DFT results

amorphous B56Al18Mg18Si8 oxide
functional: r2SCAN meta-GGA
remark: a learned potential made the glass
static dielectric constant: 5.844

glassy In₂O₃-Ga₂O₃ (43 mol% Ga₂O₃, balance In₂O₃)
functional: r2SCAN meta-GGA
remark: a learned potential made the glass
static dielectric constant: 13.641

glassy TiO₂–Nb₂O₅–La₂O₃ (69.3 mol% TiO₂, 24.2 mol% Nb₂O₅, 6.5 mol% La₂O₃)
functional: r2SCAN meta-GGA
remark: a learned potential made the glass
static dielectric constant: 28.556

glassy HfO₂-BaO (molar ratio 81:19)
functional: r2SCAN meta-GGA
remark: a learned potential made the glass
static dielectric constant: 17.385

glassy S₃₇Ge₃₄Te₂₉
functional: r2SCAN meta-GGA
remark: a learned potential made the glass
static dielectric constant: 12.069

glassy C₄₀H₁₈Si₄₂ (ρ = 2.102 g/cm³)
functional: r2SCAN meta-GGA
remark: a learned potential made the glass
static dielectric constant: 8.734

glassy Te₇₀Ga₁₇In₁₃
functional: r2SCAN meta-GGA
remark: a learned potential made the glass
static dielectric constant: 24.899

glassy S₄₀Si₁₀Te₅₀
functional: r²SCAN+rVV10
remark: a learned potential made the glass
static dielectric constant: 29.5

amorphous In60Al40 oxide
functional: r2SCAN meta-GGA
remark: a learned potential made the glass
static dielectric constant: 12.599

glassy HfO₂-TiO₂-ZrO₂ (molar ratio 54:24:22)
functional: r2SCAN meta-GGA
remark: a learned potential made the glass
static dielectric constant: 22.780

glassy ZrO₂-Ga₂O₃ (molar ratio 90.7:9.3)
functional: r2SCAN meta-GGA
remark: a learned potential made the glass
static dielectric constant: 22.311

glassy TiO₂–Al₂O₃–Nb₂O₅ (55.1 mol% TiO₂, 22.5 mol% Al₂O₃, 22.5 mol% Nb₂O₅)
functional: r2SCAN meta-GGA
remark: a learned potential made the glass
static dielectric constant: 20.147

glassy Ta₂O₅–ZnO (48.1 mol% Ta₂O₅, 51.9 mol% ZnO)
functional: r2SCAN meta-GGA
remark: a learned potential made the glass
static dielectric constant: 16.318

amorphous Zr61Si20Ta19 oxide
functional: r2SCAN meta-GGA
remark: a learned potential made the glass
static dielectric constant: 15.483

glassy Ge₂₀Se₈₀
functional: r2SCAN meta-GGA
remark: a learned potential made the glass
static dielectric constant: 7.441

glassy Nb₂O₅–TiO₂–HfO₂ (37.9 mol% Nb₂O₅, 33.1 mol% TiO₂, 29 mol% HfO₂)
functional: r2SCAN meta-GGA
remark: a learned potential made the glass
static dielectric constant: 25.407

glassy As₄₄Se₃₁Ge₂₅
functional: r2SCAN meta-GGA
remark: a learned potential made the glass
static dielectric constant: 13.675

glassy Si₀.₈₄Sr₀.₁₆O₀.₆₂N₀.₈₂
functional: r2SCAN meta-GGA
remark: a learned potential made the glass
static dielectric constant: 9.032

glassy La₂O₃–Ta₂O₅–TeO₂ (14.1 mol% La₂O₃, 14.1 mol% Ta₂O₅, 71.8 mol% TeO₂)
functional: r2SCAN meta-GGA
remark: a learned potential made the glass
static dielectric constant: 20.883

glassy Al₂O₃-HfO₂ (molar ratio 88.7:11.3)
functional: r2SCAN meta-GGA
remark: a learned potential made the glass
static dielectric constant: 8.977

glassy SnO₂–SiO₂–Ga₂O₃ (58.9 mol% SnO₂, 30 mol% SiO₂, 11.1 mol% Ga₂O₃)
functional: r2SCAN meta-GGA
remark: a learned potential made the glass
static dielectric constant: 10.530

glassy TiO₂-SiO₂ (molar ratio 67:33)
functional: r2SCAN meta-GGA
remark: a learned potential made the glass
static dielectric constant: 14.458

glassy In₂O₃–Ga₂O₃–WO₃ (49.1 mol% In₂O₃, 32.7 mol% Ga₂O₃, 18.2 mol% WO₃)
functional: r2SCAN meta-GGA
remark: a learned potential made the glass
static dielectric constant: 15.454

amorphous Sn67Ga28Si5 oxide
functional: r2SCAN meta-GGA
remark: a learned potential made the glass
static dielectric constant: 13.692

glassy ZnO–Ga₂O₃–ZrO₂–In₂O₃ (58 mol% ZnO, 14.8 mol% Ga₂O₃, 23.7 mol% ZrO₂, 3.6 mol% In₂O₃)
functional: r2SCAN meta-GGA
remark: a learned potential made the glass
static dielectric constant: 14.199

glassy Ga₂O₃/In₂O₃-doped ZnO (8.4 mol% Ga₂O₃ and 3.9 mol% In₂O₃)
functional: r2SCAN meta-GGA
remark: a learned potential made the glass
static dielectric constant: 11.930

glassy TiO₂–Al₂O₃–Nb₂O₅ (64.9 mol% TiO₂, 19.6 mol% Al₂O₃, 15.5 mol% Nb₂O₅)
functional: r2SCAN meta-GGA
remark: a learned potential made the glass
static dielectric constant: 20.113

glassy C₃₃H₈Si₅₉ (ρ = 2.323 g/cm³)
functional: r2SCAN meta-GGA
remark: a learned potential made the glass
static dielectric constant: 13.129

glassy S₆₈Sb₃₂
functional: r²SCAN+rVV10
remark: a learned potential made the glass
static dielectric constant: 23.3

glassy Si₀.₈₆Mg₀.₁₄O₀.₄₈N₀.₉₂
functional: r2SCAN meta-GGA
remark: a learned potential made the glass
static dielectric constant: 7.964

glassy Al₀.₅Si₀.₅O₁.₁₁N₀.₄₃
functional: r2SCAN meta-GGA
remark: a learned potential made the glass
static dielectric constant: 7.303

glassy Ta₂O₅–Nb₂O₅–ZrO₂–Ga₂O₃ (53.6 mol% Ta₂O₅, 20 mol% Nb₂O₅, 18.2 mol% ZrO₂, 8.2 mol% Ga₂O₃)
functional: r2SCAN meta-GGA
remark: a learned potential made the glass
static dielectric constant: 17.730